Simulation summary

Task: estimate the r2SCAN+D3(BJ)-ATM result for monoclinic CaGeP2O8 in C2/m, no. 12.
Answer: computed smallest direct gap 5.193 eV

Task: estimate the DFT (r2SCAN) result for CsKCd2SPo2 in Cm.
Answer: lowest optical phonon at the zone centre (negative if imaginary) 39.52 cm⁻¹

Task: estimate the DFT (r2SCAN) result for Zr2Pd3Ag in P4mm.
Answer: resistivity times mean free path, ρλ (along c) 26.76 10⁻¹⁶ Ω m²

Task: estimate the DFT (r2SCAN) result for cubic V3Cr in Fm-3m, no. 225 (lattice parameters set to V3Mo values) (remark: doubtful).
Answer: mean distance to the nearest neighbour 2.620 Å and mean distance from the Cr site to its 8 nearest neighbours 2.620 Å

Q: What does mBEEF give for pyrite-type platinum diantimonide (-2.25% (001) biaxial strain, out-of-plane dimension fixed)?
A: The density of states within about 0.4 eV of the Fermi level is 0.125 states/eV per atom, the energy relative to the unstrained cell is 23.54 meV/atom and the mean in-plane stress, positive in tension is -8.040 GPa.

Task: estimate the DFT (r2SCAN) result for BaZr2As2 in I4/mmm.
Answer: resistivity from phonons at 300 K (in the basal plane) 41.21 μΩ cm, resistivity from phonons at 300 K (along c) 88.08 μΩ cm, electron-phonon coupling constant λ 0.641 and electrons' mean free path at 300 K 3.580 nm

Task: estimate the r2SCAN+SOC result for orthorhombic Pd3Ga2B in Pmm2, no. 25.
Answer: density of states within about 0.2 eV of the Fermi level 0.317 states/eV per atom

Q: What does rMS-RPBEl give for monoclinic MoOBr2I2 in C2/m, no. 12?
A: The density of states within about 0.2 eV of the Fermi level is 0.293 states/eV per atom.